Simulation summary

Formula & Symmetry & Functional & DOS within ~0.2 eV of E$_F$ [states/eV per atom] & Orientationally averaged unscreened plasma frequency [eV] & Basal-plane Drude plasma energy ħω_p [eV] & Intraband plasma frequency ω$_p$ (E ∥ c) [eV] & Product of resistivity and electron mean free path, averaged over directions [10⁻¹⁶ Ω m²] & Basal-plane resistivity scaling figure of merit (ρ$_{0λ}$) [10⁻¹⁶ Ω m²] \\
\hline
BaRhSi$_3$ & No. 107 & r²SCAN & 0.365 & 4.059 & 4.007 & 4.160 & 19.50 & 19.76 \\